DFT results

Compound	Space group	System	Functional	Remark	Result
Rh	Fm-3m	Mo on Rh's site at the 1/2⟨110⟩ 60° dislocation, Burgers vector 1/2⟨110⟩, line along ⟨110⟩, glide plane (111), one defect per 8.0 Å of line	r²SCAN on PBEsol geometries	this method missed its lab check in other metals	segregation energy to the dislocation, sign chosen so that positive means attraction 0.26 eV
cubic Mo	Im-3m, no. 229	substitutional Mg on the Mo site at the 1/2⟨111⟩ 71° mixed dislocation, b = 1/2⟨111⟩, line direction ⟨111⟩, slip plane (110), defect spacing of 8.1 Å along the line	GGA-PBEsol	the same calculation in r2SCAN missed its lab check in other metals	segregation energy to the dislocation, sign chosen so that positive means attraction 0.50 eV
cubic GaAs	F-43m, no. 216	S substituting for As at the As core of a 30° Shockley partial, Burgers vector 1/6⟨112⟩, line along ⟨110⟩, glide plane (111), core structure: glide set, with its core atoms paired along the line, one defect per 16.0 Å of line	dielectric-dependent r²SCAN hybrid on r²SCAN geometries	the same calculation in r2SCAN missed its lab check in Si; includes the potential of a charged line, which depends on the cell	dislocation binding energy with the Fermi level at the middle of the band gap, positive if attractive, defect charge +1 in the bulk and -1 at the dislocation core 0.95 eV
cubic Fe	Im-3m, no. 229	Mn solute substituting for Fe at the edge dislocation with Burgers vector 1/2⟨111⟩, b = 1/2⟨111⟩, line direction ⟨112⟩, slip plane (110), defect spacing of 7.0 Å along the line	r²SCAN on RPBE geometries	this method missed its lab check; relaxed with another moment than this method's; functionals differ widely in iron	segregation energy to the dislocation, sign chosen so that positive means attraction 0.25 eV
cubic Si	Fd-3m, no. 227	30° Shockley partial dislocation with an B interstitial, Burgers vector 1/6⟨112⟩, line along ⟨110⟩, glide plane (111), core structure: glide set, with its core atoms paired along the line, one defect per 15.4 Å of line	r²SCAN	this method missed its lab check	dislocation binding energy for a Fermi level 0.14 eV above the valence band maximum, positive if attractive 0.88 eV; dislocation binding energy for a Fermi level 0.73 eV above the valence band maximum, positive if attractive 1.51 eV
hexagonal Ru	P63/mmc, no. 194	Sc at an Ru lattice site, (0001)⟨11-20⟩ edge dislocation,, slip vector 1/3⟨11-20⟩, slip plane (0001), line sense along ⟨1-100⟩, linear defect density 1 per 9.3 Å	r²SCAN on PBEsol geometries	this method missed its lab check in other metals	segregation energy to the dislocation, sign chosen so that positive means attraction 2.09 eV
hexagonal AlN	P63mc, no. 186	vacancy on the Al sublattice near the core of the pure-screw threading dislocation with b = [0001], Burgers vector b = [0001], ξ ∥ [0001], most stable core structure found, defect spacing of 10.0 Å along the dislocation line	r²SCAN	this method missed its lab check in Si; the core shifts or is rebuilt, so it depends on the defects' spacing	dislocation binding energy for a Fermi level 1.18 eV above the valence band maximum, positive if attractive 8.56 eV; dislocation binding energy for a Fermi level 3.33 eV above the valence band maximum, positive if attractive 4.30 eV
cubic Cu	Fm-3m, no. 225	Ni solute substituting for Cu at the edge dislocation with Burgers vector 1/2⟨110⟩, b = 1/2⟨110⟩, line direction ⟨112⟩, slip plane (111), defect spacing of 8.7 Å along the line	GGA-PBEsol	the same calculation in r2SCAN missed its lab check	segregation energy to the dislocation, sign chosen so that positive means attraction 0.03 eV
cubic Al	Fm-3m, no. 225	Ge solute substituting for Al at the edge dislocation with Burgers vector 1/2⟨110⟩, b = 1/2⟨110⟩, line direction ⟨112⟩, slip plane (111), defect spacing of 9.8 Å along the line	r²SCAN on PBEsol geometries	this method missed its lab check	segregation energy to the dislocation, sign chosen so that positive means attraction 0.17 eV
hexagonal GaN	P63mc, no. 186	B_Ga at a perfect a-type screw dislocation in the basal plane, Burgers vector 1/3⟨11-20⟩, line along ⟨11-20⟩, core structure: shuffle set, in the middle of a six-membered ring, one defect per 12.7 Å of line	r²SCAN	this method missed its lab check in Si	dislocation binding energy of the defect with charge 0, positive if attractive 1.39 eV
hexagonal SiC	P63mc, no. 186	Na_i at the C-terminated core of the 30° Shockley partial of a basal-plane dislocation, 4H polytype, Burgers vector 1/3⟨1-100⟩, line along ⟨11-20⟩, glide plane (0001), core structure: glide set, with its core atoms paired along the line, one defect per 12.3 Å of line	r²SCAN	this method missed its lab check in Si	dislocation binding energy of the defect with charge +1, positive if attractive 3.17 eV
cubic Ir	Fm-3m, no. 225	Sc solute substituting for Ir at the edge dislocation with Burgers vector 1/2⟨110⟩, b = 1/2⟨110⟩, line direction ⟨112⟩, slip plane (111), defect spacing of 9.4 Å along the line	GGA-PBEsol	the same calculation in r2SCAN missed its lab check in other metals	segregation energy to the dislocation, sign chosen so that positive means attraction 0.95 eV